Calculated properties

Calculations on an O atom (neighbours Ga at 1.91 Å (which has 5 O), In at 2.16 Å (5 O), In at 2.17 Å (5 O), In at 2.22 Å (6 O)) in amorphous form of InGaZnO4 (pristine, quenched model 4) with HSE06 ΔSCF on r2SCAN geometries (remark: not checked against measurements; a learned potential made the glass) yield an O 1s binding energy relative to the average for oxygen in the defect-free film of 0.16 eV.